DFT results

## ordered Sc$_{0.75}$Ga$_{0.25}$N (Pmmm, #47), Si dopant on a N site (site 4 of 5), x_Si = 12.5%
HSE06 results
remark: doubtful
total magnetization of the cell: 0.200 μB
maximum spin magnetic moment on a single atom: 0.040 μB

## Sc4Cu4PO7 (P-3m1), far pair
WC results
remark: doubtful: the moment doesn't fit the electron count, so bands are partly filled on this k-mesh
total magnetization of the cell: 1.636 μB
maximum spin magnetic moment on a single atom: 0.423 μB

## Ti$_3$Sn$_{12}$S$_{15}$P$_2$Se$_{13}$ (Cm, #8), widely separated impurity pair
optB86b-vdW results
remark: doubtful: the moment doesn't fit the electron count, so bands are partly filled on this k-mesh
total magnetization of the cell: 0.614 μB
maximum spin magnetic moment on a single atom: 0.058 μB

## FeMoO₄ (F4̄3m, no. 216), W_Mo defect, site fraction 1/4
HSE06 results
total magnetization of the cell: 16 μB
maximum spin magnetic moment on a single atom: 3.625 μB